Simulation summary

Within LDA, the (110) facet of MnPtCuAl in F-43m, cubic (film thickness 10.6 Å) (remark: doubtful: it includes the strain energy of another functional's geometry) is found to have a surface formation energy of 1.82 J/m^2.
Within SevenNet-0 (machine-learned potential), the (100) facet of YPd$_2$Si$_2$ in I4/mmm, tetragonal (film thickness 12.3 Å) is found to have a surface formation energy of 1.15 J/m^2.
The (110) facet of Hf$_2$Co$_4$Ga$_3$ in C2/m, monoclinic (film thickness 11.1 Å) was studied in r2SCAN, where its surface formation energy equals 2.18 J/m^2.
Within PET-OMAD-S (machine-learned potential), the (11-20) facet of LiSbO$_3$ (lithium metaantimonate) in R-3c, rhombohedral (film thickness 10.4 Å) is found to have a surface formation energy of 1.44 J/m^2.
Within r2SCAN+rVV10, the (10-10) facet of Sc$_2$AsTe in R-3m, rhombohedral (film thickness 11.3 Å) is found to have a surface formation energy of 1.53 J/m^2.
The (11-20) facet of Nb$_4$B$_2$SnS in P-6m2, hexagonal (film thickness 6.6 Å) was studied in PBEsol, where its surface formation energy equals 2.71 J/m^2.
Within vdW-DF-C09, the (100) facet of Au$_2$Ag in Pnma, orthorhombic (film thickness 11.6 Å) is found to have a surface formation energy of 1.64 J/m^2.
Within PBEsol, the (11-20) surface of ZnSe in R3m (10.0 Å film) is found to have a surface formation energy of 0.39 J/m^2. When ZnSe (F-43m) is measured, the surface energy is 0.6 J/m² ((110) face, fracture energy, fracture experiments).